Formula; Symmetry; Functional; Bulk modulus [GPa]
La2NiPdGe2; P-6m2, no. 187; r2SCAN; 91
Cu3SiSe4; I-42m, no. 121; r2SCAN; 75
Sr3NiInO6; C2/c, no. 15; r²SCAN+U; 119
TiSbTe; Immm, no. 71; r2SCAN; 78
Ni6RhIr; P-6m2, no. 187; r2SCAN; 238
NiRh2Al4; R-3m, no. 166; r2SCAN; 166
Ag15Nb2V3S20; P-42m; r²SCAN+rVV10; 27
Nb3Cr3C; Fd-3m, no. 227; r2SCAN; 250
Magnéli phase V8O15; -; r²SCAN+U; 208
CaHf(AsO4)2; C2/m, no. 12; r2SCAN; 62
Co4Al11; P-1, no. 2; r2SCAN; 138
tetragonal YOF; -; r2SCAN; 136